BaMg2P2O8 [P-3] | PBEsol (remark: without LO-TO splitting) | highest optical phonon frequency at Γ 1164 1/cm
TlAsS₂ [R3m, no. 160] | MACE-MPA-0 (machine-learned potential) (remark: without LO-TO splitting) | highest optical phonon frequency at Γ 254 1/cm
Ga2SiSe [I-42d] | PBEsol (remark: without LO-TO splitting) | highest optical phonon frequency at Γ 402 1/cm
YAu₂Si₂ [I4/mmm, no. 139] | PET-MAD-S 1.6 (machine-learned potential) (remark: without LO-TO splitting) | highest optical phonon frequency at Γ 496 1/cm
Pd₅Ge [C2/m, no. 12] | PET-OMat-S (machine-learned potential) (remark: without LO-TO splitting) | highest optical phonon frequency at Γ 232 1/cm
Pd₃Sn [Pmmn, no. 59] | PBEsol (remark: without LO-TO splitting) | highest optical phonon frequency at Γ 211 1/cm
TiGeO₄ [Cmmm, no. 65], +1.5% [001] uniaxial strain | r2SCAN (remark: without LO-TO splitting) | highest optical phonon frequency at Γ 822 1/cm
HfPdGa₂ [P4/mmm, no. 123] | HSE06 (remark: without LO-TO splitting) | highest optical phonon frequency at Γ 216 1/cm
TiNb₂V₂N₅ [P3m1, no. 156] | PET-OMAD-S (machine-learned potential) (remark: without LO-TO splitting) | highest optical phonon frequency at Γ 645 1/cm
Li₂HgSiS₃Se [Cm, no. 8] | PBEsol (remark: without LO-TO splitting) | highest optical phonon frequency at Γ 519 1/cm
GaSe [Pnnm, no. 58] | r2SCAN (remark: without LO-TO splitting) | highest optical phonon frequency at Γ 297 1/cm [experiment: GaSe (ε, P-6m2): highest zone-centre phonon = 308 cm⁻¹ (298 K, A1' mode, Raman)]
Li₂InGaTe₄ [I-4, no. 82] | PET-OMat-S (machine-learned potential) (remark: without LO-TO splitting) | highest optical phonon frequency at Γ 306 1/cm
NaGaH4 [F-43m] | r2SCAN+D4 (remark: without LO-TO splitting) | highest optical phonon frequency at Γ 1940 1/cm
SrCaAuSb [F-43m, no. 216], +0.75% [100] uniaxial strain | PBEsol (remark: without LO-TO splitting) | highest optical phonon frequency at Γ 154 1/cm
Pb4GeSn3 [Amm2] | MACE-MPA-0 (machine-learned potential) (remark: without LO-TO splitting) | highest optical phonon frequency at Γ 182 1/cm
CsMgCuSe₂ [Cmme, no. 67] | r2SCAN (remark: without LO-TO splitting) | highest optical phonon frequency at Γ 340 1/cm